Simulation summary

Task: estimate the r2SCAN+rVV10 result for a surface Al atom (bonded to 8 Al, and to C of the adsorbate; 0.2 Å above the adsorbate-free surface's top heavy atom) beside intact adsorbed HCOOH on bare Al(111) surface (coverage 0.91 per nm²).
Answer: shortest bond length Al-Al 2.76 Å, longest bond length Al-Al 2.96 Å and bond length Al-C (to the adsorbate) 2.09 Å